DFT results

Task: estimate the DFT (r2SCAN) result for HgTiS2 in R-3m.
Answer: volume 23.0 Å³ per atom

Task: estimate the DFT (r2SCAN) result for Bi2Nb3S6 in P63/mcm.
Answer: G-modulus 27 GPa and modulus of elasticity in tension 72 GPa

Q: What does r2SCAN+U (on a learned potential's structures, which DFT didn't relax again where its forces were small, with any size correction from that potential's own relaxations) give for LaMoO3 in Pnma (ion: Cu, by: interstitial, directions: 1)?
A: The copper interstitial migration energy along the most favorable pathway is 0.33 eV.

Task: estimate the DFT (r2SCAN) result for CaY2Be2P4ON10 in Pc.
Answer: formation energy from the elements -1.42 eV per atom